Calculated properties

With r2SCAN+rVV10, we obtain for NaBa3SbS6 (space group R-3c) a volume of 27 Å³/atom.
Calculations on HfIr4Sn6 (space group I-42m) with r2SCAN yield a volume of 21 Å³/atom.
Calculations on HgMnGa₄S₈ (space group No. 81) with r2SCAN yield a volume of 22 Å³/atom.
With r2SCAN, we obtain for Y6CoRh (space group Pmn21) a volume of 27 Å³/atom.